First-principles data

amorphous InGaZnO4 of low density (5.53 g/cm³), In atom (neighbours O at 2.11, 2.11, 2.22, 2.23 and 2.26 Å; nearest metal Ga at 2.95 Å; 2.41 Å from the defect) at an O vacancy (charge +1; the missing O was bonded to 2 In and 1 Ga; nearest metals Ga at 1.8 Å, In at 2.4 Å, In at 3.0 Å, Zn at 3.1 Å and In at 3.4 Å) by r2SCAN meta-GGA (remark: a learned potential made the glass; it may ionize in a larger cell; this form is never the stable one in HSE06) -> local s spin magnetization inside the PAW sphere 0.007 electrons, on-site p spin magnetisation within the PAW radius 0.002 electrons, d spin density integrated over the atom's PAW sphere 0.002 electrons
otherwise H-covered 4H-SiC(0001) with bilayer steps, reaction SiH2(g) → SiH2* (addition to dangling bonds; the Si atom bridges the two sites) at two neighbouring atoms of a step's edge (bare C and bare C), 2.62 nm² cell by r2SCAN+rVV10 -> distance between Si and C at the transition state, the shorter of two bonds the reaction forms 1.87 Å, TS bond distance Si-C, longer of the two bonds formed in the reaction 2.68 Å, lower bound on the TS imaginary frequency 111 cm-1
bare AlN (10-10) substrate, C atom (bonded to 3 H and N; C-N 1.45 Å; one of 2 alike) of intact adsorbed SiH(NMe2)3, coverage 1.08 per nm² by r2SCAN on r2SCAN+rVV10 geometries (remark: at best metastable, as a reacted form is lower) -> ground-state q_Bader(C) 0.32 e, QTAIM charge of C in the presence of the core hole, including the hole's charge -0.73 e, gain in QTAIM electron population of the adsorbate due to the core hole (exaggerates the charge transfer) 0.14, max–min spread in initial-state C 1s chemical shifts among like atoms 0.12 eV
gas-phase dissociative electron attachment e⁻ + GeCl3(OtBu) → GeCl2(OtBu) + Cl⁻ by r2SCAN-D4//ωB97X-D3(BJ) (remark: not checked against measurements) -> 0 K thermochemical threshold energy 0.18 eV
gas-phase dissociative electron attachment e⁻ + AlMe(tBu) → AlMe + tBu⁻ by B2GP-PLYP-D3(BJ)//ωB97X-D3(BJ) (remark: not checked against measurements) -> 0 K thermochemical threshold energy 1.48 eV
CoSi2 (cobalt disilicide) in Fm-3m, #225, free-standing 0.42 nm diameter [100] nanowire, 6 atoms per repeat, as Co2Si4 by PBEsol on rescaled r2SCAN geometries -> density of states at the Fermi level 0.518 states/(eV atom)
polar Pca2₁ phase of Hf0.5Zr0.5O2 with 12.5 cat.% Ti, (001) film at +2% biaxial strain, one quasi-random Hf14Zr14Ti4O64 cell by r2SCAN+rVV10 -> mass per unit volume 7.621 g/cm3, effective polar phonon wavenumber 248 cm-1
B27 titanium monosilicide, r2SCAN structure, axes b < c < a by HSE06 + Boltzmann transport with a constant mean free path (remark: the same calculation in r2SCAN missed its lab check; a component's sign depends on the scattering that is assumed) -> initial slope dρ_H/dB of the ordinary Hall resistivity for B ∥ a at 295 K (negative if electron-like) -8.59 ×10⁻¹⁰ m³/C, ordinary R_H (B ∥ b, B → 0, 295 K) -27.0 ×10⁻¹⁰ m³/C, 295 K low-field ordinary Hall coefficient (B along c, electrons negative, holes positive) -1.54 ×10⁻¹⁰ m³/C, orientationally averaged weak-field ordinary Hall coefficient at 295 K -12.4 ×10⁻¹⁰ m³/C
reaction Ru(Me-amd)2(CO)2* → Ru(Me-amd)(CO)2* + Me-amd* on Ru(0001) precovered with 5.0 H per nm², 1.59 nm² cell, Me-amd: N,N'-dimethylacetamidinate by RPBE//rev-vdW-DF2 (remark: the search may have missed a lower arrangement of the layer; DFT didn't follow the whole path) -> energy barrier for the surface reaction from the adsorbed initial state 0.12 eV, transition-state energy referenced to the vapor-phase reactant 0.03 eV
interstitial F in amorphous In-Zn oxide (In:Zn = 1:1), at a site where it rests at charge -1 as a fluoride ion, with F bonded to In at 2.12 Å, Zn at 2.27 Å, Zn at 2.38 Å, Fermi level at the conduction band minimum, against ½F2 by HSE06 hybrid DFT (remark: a learned potential made the glass; not checked against measurements; one site in one model) -> formation energy in charge state -1 -2.92 eV
α-quartz silicon dioxide in P3221, #154, complex of a tin dopant on a silicon site and the oxygen self-interstitial, charge 0, atom: O with 1 O at 1.52 Å and 1 Sn at 1.97 Å, part of the defect by HSE06 ΔSCF on r2SCAN geometries (remark: such values missed their lab check) -> ΔBE(O 1s) vs. defect-free bulk 0.63 eV
a-C:H network whose H atomic fraction is 36% (represented by C96H54), reaction C=C + H2O → C(OH)-CH of one molecule with one C=C bond, at one 1.35 Å bond picked for a low transition state, with the attacked C bonded to 3 C, and the double bond's other C to 3 C at angles of 109° and 115° to the bond by PBE0-D3(BJ) on r2SCAN+rVV10 geometries (remark: barely checked against measurements; the glass is a bond-switching model; probably about 0.2 eV too low, to judge by coupled cluster on molecules) -> relative TS energy ΔE_TS (w.r.t. the gas-phase reactant and guest-free glass) 2.00 eV, E_TS − E(lowest state of the molecule beside the bond) 2.16 eV